DFT results

| Compound | Symmetry | Case | Functional | Remark | Result |
|---|---|---|---|---|---|
| metal–ferroelectric–metal stack (P4mm PbTiO₃ (001) film, RuAl (001) electrodes with Ru termination, short-circuited) | - | 17-cation-layer film, TiO₂ termination, CsCl-structured RuAl strained to the film lattice, abrupt monodomain model, polarization pointing from the first layer to the last | r2SCAN+rVV10 | not checked against measurements; the electrode is strained by up to 8.0% | layer-averaged cation Bader charge (cation layer 7) 2.30 e; layer-averaged cation Bader charge (cation layer 8) 1.43 e; layer-averaged cation Bader charge (cation layer 9) 2.30 e; layer-averaged cation Bader charge (cation layer 10) 1.43 e; layer-averaged cation Bader charge (cation layer 11) 2.30 e; layer-averaged cation Bader charge (cation layer 12) 1.43 e |
| α-Ga₂O₃ | - | Hf_Ga defect | DD-RSH-CAM | - | shortest Hf–O bond length, q = +1 2.00 angstrom; distance of the Hf atom from the lattice site, charge +1 0.03 angstrom |
| [FeCl(OH)(H₂O)₄] (solvent: water) | - | high-spin octahedral, S = 2 | B3LYP-D4/C-PCM with no outer waters | - | highest harmonic vibrational frequency 3832 1/cm |
| Pca2_1 HfO₂ (110) slab in vacuum (8 cation layers) | - | polar axis along c, 3 HCl adsorbed on each surface per 36 Å² cell | r2SCAN+rVV10 | not checked against measurements; some molecules are loosely bound and turn easily; sensitive to the arrangement of H | vertical distance from cation layer 7 to cation layer 8, counted from the face where the vacuum level is higher 1.612 angstrom |
| amorphous InGaZnO4 | - | In atom (with a share of the trapped electrons; neighbours O at 2.11, 2.18, 2.49 and 2.52 Å; nearest metal Ga at 2.72 Å; 3.25 Å from the defect) at interstitial H (charge -1; as a hydroxyl; nearest metals Ga at 2.6 Å, Zn at 2.6 Å, Zn at 2.7 Å, In at 3.0 Å and Ga at 3.2 Å) | r²SCAN | such values missed their lab check, which had only other elements; a learned potential made the glass; it may ionize in a larger cell; metals trap two of the electrons, and in HSE06 such forms are almost never as stable as charge +1; includes a lasting rearrangement of the glass | C_Q (e²qQ/h) of ¹¹⁵In -371 MHz; quadrupolar asymmetry parameter ηQ 0.74 |
| benzotriazole adsorbed on bare Cu(111) | - | undissociated, 1.14 molecules/nm² | rev-vdW-DF2 | the same calculation in r2SCAN+rVV10 missed its lab check | adsorption energy (negative if bound) -0.85 eV |
| N at the coincidence interface between Ir(111) and bilayer graphene | - | one solute in every 0.83 nm², 13:16 surface cells coincident, 13.9° twist, graphene lattice strained by -0.5% and -0.5% | rev-vdW-DF2 | not checked against measurements; an idealized interface, with no sites tried inside the graphene | ΔE_seg for the lowest-energy segregation site, bulk Ir interstitial reference (negative = attractive) -2.89 eV |
| reaction Ta((CH3)3CNH)(NH)* → Ta((CH3)3CNH)N* + H* on N-terminated ε-TaN(10-11) | - | - | RPBE//rev-vdW-DF2 | - | energy barrier for the surface reaction from the adsorbed initial state 0.54 eV |
| the reaction MoN(CO)* → Mo(CO)* + N* on Mo(110) | - | - | rev-vdW-DF2 | this method missed its lab check | energy barrier for the surface reaction from the adsorbed initial state 0.63 eV |
| gaseous ZnF2 | - | - | PBE0-D3(BJ) | - | R(Zn-F), central atom-ligand 1.718 angstrom; intrinsic atomic orbital charge on the central Zn 1.54 e; q_Bader(Zn), central atom 1.38 e |
| α-cristobalite SiO2(101) with 4.9 single silanols per nm² | - | reaction Hf-O-H* + SiCl4 → Hf-O-SiCl3* + HCl (next cycle's ligand exchange; following O-H* + HfCl4 → O-HfCl3* + HCl and then O-HfCl3* + H2O → O-HfCl2(OH)* + HCl and then O-HfCl2(OH)* + H2O → O-HfCl(OH)2* + HCl and then O-HfCl(OH)2* + H2O → O-Hf(OH)3* + HCl; the grafted Hf is bonded to one O and one OH of the surface), 1.63 nm² cell | transition-state theory on RPBE//r2SCAN+rVV10 | r2SCAN+rVV10 missed its lab check on barriers | common logarithm of the rate constant in s⁻¹ for going from an intermediate over the barrier at 300 °C 7.1; common logarithm of the rate constant in s⁻¹ for going from an intermediate over the barrier at 400 °C 7.9 |
| B-doped SiGe (F-43m, 8.7×10²⁰ cm⁻³, 3.7% of Ge sites substituted) | - | neutral dopants arranged periodically in an ordered alloy, fixed undoped r2SCAN cell, without spin-orbit interaction | TASK on r2SCAN geometries | not checked against measurements | depth of the Fermi level below the VBM (pristine host, same hole density, compensating jellium) 0.364 eV |
| Si0.5Ge0.5(100)-(2×1), with one H on each dimer atom | - | reaction Si-H* + AlMe3 → Si-AlMe2* + CH4 (ligand exchange on a hydrogen-ended surface), 1.22 nm² cell | transition-state theory on rev-vdW-DF2//r2SCAN+rVV10 | not checked against measurements; one random arrangement of the alloy | log₁₀ of the first-order rate constant for reaction from the adsorbed state, in s⁻¹, at 300 °C 4.8; log₁₀ of the first-order rate constant for reaction from the adsorbed state, in s⁻¹, at 400 °C 5.9 |
| Σ43 (556)[1-10] symmetric tilt grain boundary in bcc Nb | - | - | r²SCAN | a lower structure may exist | r_max of interstitial sites (site centre to nearest nucleus) 2.14 angstrom |
| otherwise H-saturated Si(110) | - | reaction BCl3(g) → BCl2* + Cl* (dissociative adsorption) at two top atoms that surface each other across a trough (bare Si and bare Si), 1.25 nm² surface cell | RPBE//r2SCAN+rVV10 | not checked against measurements | E(product) − E(separated reactants) -1.43 eV |
| vacuum-separated Hf₀.₅Zr₀.₅O₂ (1̄11) slab containing 5 cation layers and constructed from the monoclinic structure (space group P21/c) | - | interleaved Hf and Zr planes, top and bottom surfaces each with 3 H₂O adsorbed per 44 Å² cell | r2SCAN+rVV10 | not checked against measurements | average cation Bader charge in cation layer 1 from the surface (averaged over both surfaces) 2.67 e; average cation Bader charge in cation layer 2 from the surface (averaged over both surfaces) 2.67 e; average cation Bader charge in cation layer 3 from the surface (averaged over both surfaces) 2.67 e |
| polar orthorhombic (Pca21) ZrO2 with Al on 6.25% of the cation sites and compensating vacancies on 1.56% of the O sites | - | (001) film at 0% biaxial strain, one quasi-random Zr30Al2O63 cell, single domain, axis 1 the long one and 3 along the polarization as counted from fluorite | PBEsol | not checked against measurements | out-of-plane d33,f of a substrate-clamped film -4.56 pm/V |
| N substituting for O, with H added, near the a-Al₂O₃/a-InGaZnO₄ interface | - | distance from interface 1 into the amorphous InGaZnO₄: 2.5 Å | HSE06 | one site in one model; the passivant doesn't stay bonded at the defect; its depth differs with its charge; this method missed its lab check | isotropic N-14 hyperfine coupling constant of the atom with the largest spin density, charge state +3 38.4 MHz |
| aqueous [Hf(C₂H₄NO₂)(OH)₄]⁻ ion | - | octahedral, singlet, ligand bound by 1 amine N and 1 carboxyl O; ligand, in any protonation state: glycinate | ωB97M-V/SMD//B3LYP-D4 with 12 explicit outer waters | - | net IAO charge on the outer-sphere waters -0.44 e |
| a free-standing (0001) film of 4 cation layers cut from layered hexagonal (P63/mmc) AlN | - | indexed on a 3.3 × 3.3 × 4.1 Å cell, bare | one-shot HSE06 on r2SCAN+rVV10 orbitals and geometries | not checked against measurements | surface energy γ (mean of both faces) 0.89 J m⁻²; E_rel (ref. bulk WZ, P63mc) 486.5 meV per cation; energy of the crystal that it was cut from relative to the bulk wurtzite (P63mc) phase 227.3 meV per cation |
| bare TiN(100) | - | reaction RuO4 → RuO3* + O* at a full inhibitor layer of HCOOH (bound by HCOOH → CHO2* + ½ H2; 5.6 per nm²), 1.78 nm² cell, gas at 10 Pa | transition-state theory on r2SCAN+rVV10 | not checked against measurements; its electronic state is in doubt; the adsorbed precursor is ionized, so this holds only at about one per cell; with estimated vibrations | log10 of the frequency factor for reaction of the adsorbed molecule in s⁻¹ at 250 °C 10.8; log10 of the rate constant from the adsorbed state in s⁻¹ at 250 °C 4.8 |
| Pca2_1 ZrO₂ (001) slab in vacuum (6 cation layers) | - | c as the polar axis, 1×2 supercell of area 53 Å², positive and negative faces capped with 2 OH⁻ and 2 H⁺ respectively, 1 Zr replaced by Ge in the cation layer nearest the positive face | r2SCAN on r2SCAN+rVV10 geometries | not checked against measurements; sensitive to the arrangement of H | doping-induced change in the vacuum level difference (positive polar surface minus negative polar surface) -0.09 eV |
| m-ZrO₂(1̄11) hydroxylated with 4.5 bridging OH nm⁻² | - | MoO2Cl2 adsorbed on a full inhibitor layer of butylphosphonic acid (bound by BuPO3H2 + OH* → PC4H10O3* + H2O; 4.5 per nm²), 1.33 nm² surface unit cell, gas-phase pressure of 10 Pa | transition-state theory on ωB97M-V//r2SCAN+rVV10 | not checked against measurements; the reference layer relaxed to a lower form; with estimated vibrations | log₁₀ of the equilibrium fractional surface coverage of the undissociated molecule at 400 °C, reactions excluded -9.2 |
| wurtzite ZnO alloyed with Li and Ga at 8.33% and 8.33% of the cation sites, respectively | - | zero pressure, one Zn₄₀Li₄Ga₄O₄₈ SQS | PBEsol | not checked against measurements | piezoelectrically stiffened longitudinal sound velocity along the c axis 6.08 km/s |
| InAl₇N₈ | Cm, monoclinic | W_Al defect, chemically ordered alloy, 4b site, 4 N neighbors, mean bond length 1.90 Å | HSE06 | - | shortest W–N bond length, q = +3 1.85 angstrom; distance of the W atom from the lattice site, charge +3 0.05 angstrom; shortest W–N bond length, q = +2 1.89 angstrom; distance of the W atom from the lattice site, charge +2 0.09 angstrom; shortest W–N bond length, q = +1 1.98 angstrom; distance of the W atom from the lattice site, charge +1 0.18 angstrom |
| aqueous cleavage of the Si-O bond of Si(OH)3-OAl(OH)3⁻ (a cluster model of a silicate of Al) by HF with H3O⁺ | - | extra explicit H2O: 3, etchant: 1 mol/L, preassociated, mechanism: associative | r2SCAN-D4/SMD//B3LYP-D4 | this method missed its lab check; includes the metal's uptake of water; the metal may hold too few waters; forms with a further bridge, which can be much lower, were left out | ΔG(separated reactants → reactant complex) at 25 °C -46.9 kJ mol⁻¹; relative Gibbs energy of TS1 (Si-F formation, 25 °C, separated reactants taken as zero) 5.1 kJ mol⁻¹; Gibbs energy change from the separated reactants to the first intermediate (adduct) at 25 °C -7.3 kJ mol⁻¹; ΔG(separated reactants → adduct Int2) at 25 °C -23.8 kJ mol⁻¹; Gibbs free energy change at 25 °C from the isolated reactants to the third transition state (transfer of hydrogen) -5.2 kJ mol⁻¹; relative free energy ΔG of the adduct INT3 at 25 °C with the separated reactants as reference -9.8 kJ mol⁻¹ |
| OH-terminated amorphous Ta₂O₅ (4.7 OH nm⁻²) | - | reaction EtOH → OEt* + H* (by O-H scission; EtOH = ethanol), 1.27 nm² supercell | ωB97M-V//r2SCAN+rVV10 | not checked against measurements; one patch of a glass that a learned potential made; the slab has a lower form | adsorbed-product state energy with respect to the isolated reactants -1.05 eV |
| gas-phase reaction SeH2 + H2O → SeH(OH) + H2 | - | - | PBE0-D3(BJ) | - | transition-state imaginary wavenumber (magnitude) 1865 1/cm; O···H separation in the TS structure for the bond undergoing scission 1.326 angstrom; Se···H separation in the TS structure for the bond undergoing scission 2.007 angstrom; d‡(H···H), forming bond 0.926 angstrom; dTS(Se-O), forming bond 2.079 angstrom |
| gas-phase dissociative ionization e⁻ + ScCl2(OiPr) → ScCl(OiPr)⁺ + Cl + 2 e⁻ | - | - | r2SCAN-D4//ωB97X-D3(BJ) | not checked against measurements | thermochemical onset at 0 K 11.40 eV |
| decomposition of adsorbed CH₃CH(CH₂)NC(CH₃)NCH(CH₃)CH₃ to adsorbed CH₃CH(CH₃)NC(CH₃)N and adsorbed CH₃CHCH₂ on Al/Ni-terminated NiAl(110) | - | - | harmonic transition-state theory on rev-vdW-DF2 | this method missed its lab check on barriers | log10(k1/s⁻¹), forward step, T = 200 °C 5.7; log10(k1/s⁻¹), forward step, T = 300 °C 7.1; log10(k1/s⁻¹), forward step, T = 400 °C 8.1; log₁₀(k_−1/s⁻¹), reverse step, per site with θ = 1 for each reacting adsorbate, T = 300 °C 2.9 |
| the reaction Ir(MeCp)(chd)* + O* → Ir(MeCp)* + cyclo[CH(O)CHCH2CH2CHCH]* on Ir(111) precovered with 7.4 O per nm² | - | 1.61 nm² cell, chd: 1,3-cyclohexadiene | harmonic transition-state theory on RPBE//rev-vdW-DF2 | an adsorbed state may be short-lived; the path may rise further; only an estimate, as no saddle converged; may be too fast, as any rise to the separated fragments isn't counted | log10 of the forward rate constant in s⁻¹ at 200 °C, per site at unit coverages -5.1; log10 of the forward rate constant in s⁻¹ at 300 °C, per site at unit coverages -2.0; log10 of the forward rate constant in s⁻¹ at 400 °C, per site at unit coverages 0.3 |
| a free-standing (-111) film of 6 cation layers cut from monoclinic (P21/c) ZrO2 | - | bare, doped with 2 La for Zr and 1 O vacancy per 44 Å² cell, dopants in the middle layers | one-shot HSE06 on r2SCAN+rVV10 orbitals and geometries | not checked against measurements; the k-mesh can miss a band edge | depth of the valence band maximum below the higher of the two surface vacuum levels 7.62 eV; ionisation potential referenced to the lower of the two faces' vacuum levels 7.29 eV; higher-vacuum-level-side electron affinity 3.12 eV; χ (surface with lower E_vac) 2.78 eV; computed electronic band gap (counting any surface states) 4.51 eV |